ωB97M-V on a saddle from the learned potential OrbMol-v2 gives the gas-phase reaction Ti(N(CH3)2)4 + SiH3NHSiH3 → Ti(N(SiH3)2)(N(CH3)2)3 + HN(CH3)2 (second reactant: a molecular model of an imide bridge; surface modeled: silicon nitride) (remark: not checked against measurements; DFT didn't confirm this saddle) an electronic energy of the transition state for step 1 of 2 on the singlet pathway relative to the separated reactants of 20.3 kJ/mol.
ωB97M-V on a saddle from the learned potential OrbMol-v2 gives the gas-phase oxidative addition Ru(CH3)Cp(CO) + Cl2 → Ru(CH3)CpCl2(CO) (remark: not checked against measurements; DFT didn't confirm this saddle) a singlet TS electronic energy with respect to the isolated reactants of -78.2 kJ/mol.
r2SCAN-D4 on a saddle from the learned potential OrbMol-v2 gives the gas-phase oxidative addition MoBr4 + CH3OH → MoH(CH3O)Br4 (remark: not checked against measurements; DFT didn't confirm this saddle) an E(TS) − E(separated reactants), triplet path of 188.5 kJ/mol.
PBE0-D3(BJ) on a saddle from the learned potential OrbMol-v2 gives the gas-phase ligand exchange Pt(CH3)3Cp + Si2H6 → PtH(CH3)2Cp + CH3SiH2SiH3 (remark: not checked against measurements; DFT didn't confirm this saddle) a singlet TS electronic energy with respect to the isolated reactants of 137.2 kJ/mol.
r2SCAN-D4 on a saddle from the learned potential OrbMol-v2 predicts that the gas-phase oxidative-addition pathway from RuCl2(CO)2 + HI to RuHCl2I(CO)2 (remark: not checked against measurements; DFT didn't confirm this saddle) has an electronic energy of the transition state for step 2 of 2 on the singlet pathway relative to the separated reactants of 34.5 kJ/mol.
PBE0-D3(BJ) on a saddle from the learned potential OrbMol-v2 gives the gas-phase insertion pathway from RuCl4 + SiH2 to Ru(SiH2Cl)Cl3 (remark: not checked against measurements; DFT didn't confirm this saddle; a ground state's spin is unsure) an electronic energy of the transition state for step 1 of 2 on the singlet pathway relative to the separated reactants of -48.2 kJ/mol and an electronic energy of the transition state for step 2 of 2 on the singlet pathway relative to the separated reactants of -324.9 kJ/mol.
PBE0-D3(BJ) on a saddle from the learned potential OrbMol-v2 predicts that the gas-phase oxidative addition Ru(cod)(CO)2 + HCl → RuH(cod)Cl(CO)2 (cod: 1,5-cyclooctadiene) (remark: not checked against measurements; DFT didn't confirm this saddle) has an electronic energy of the transition state for step 2 of 2 on the singlet pathway relative to the separated reactants of -24.5 kJ/mol.
PW6B95-D3(BJ) on a saddle from the learned potential OrbMol-v2 predicts that Rh(CH<sub>3</sub>)<sub>3</sub>F<sub>3</sub> + Al(CH<sub>3</sub>)<sub>3</sub> → Rh(CH<sub>3</sub>)<sub>4</sub>F<sub>2</sub> + Al(CH<sub>3</sub>)<sub>2</sub>F (gas-phase ligand exchange) (remark: not checked against measurements; DFT didn't confirm this saddle; a species has a lower, rearranged form) has a transition-state electronic energy relative to the separated reactants (doublet path, step 1 of 2) of -232.6 kJ/mol and a transition-state electronic energy relative to the separated reactants (doublet path, step 2 of 2) of -330.8 kJ/mol.
r2SCAN-D4 on a saddle from the learned potential OrbMol-v2 predicts that RhH<sub>2</sub>Cl + AlH<sub>3</sub> → RhH<sub>3</sub> + AlH<sub>2</sub>Cl (gas-phase ligand exchange) (remark: not checked against measurements; DFT didn't confirm this saddle) has a singlet TS electronic energy with respect to the isolated reactants of -213.5 kJ/mol.
PW6B95-D3(BJ) on a saddle from the learned potential OrbMol-v2 predicts that the vapor-phase oxidative addition (OA) step NiCl<sub>2</sub> + SiHCl<sub>3</sub> → NiH(SiCl<sub>3</sub>)Cl<sub>2</sub> (remark: not checked against measurements; DFT didn't confirm this saddle; a far lower saddle may exist) has a transition-state electronic energy relative to the separated reactants (quintet path, step 1 of 2) of 463.0 kJ/mol and a transition-state electronic energy relative to the separated reactants (quintet path, step 2 of 2) of 401.7 kJ/mol.
PW6B95-D3(BJ) on a saddle from the learned potential OrbMol-v2 gives the formation of [Cu(SiH<sub>2</sub>Cl)(acac)Cl] from [Cu(acac)] and SiH<sub>2</sub>Cl<sub>2</sub> by gas-phase oxidative addition (acac: acetylacetonate) (remark: not checked against measurements; DFT didn't confirm this saddle) an E(TS) − E(separated reactants), triplet path of 139.8 kJ/mol.
PBE0-D3(BJ) on a saddle from the learned potential OrbMol-v2 gives the gas-phase oxidative addition IrCl3 + Si2H6 → Ir(SiH3)2Cl3 (remark: not checked against measurements; DFT didn't confirm this saddle; strong spin-orbit coupling is left out) a singlet TS electronic energy with respect to the isolated reactants of -106.6 kJ/mol.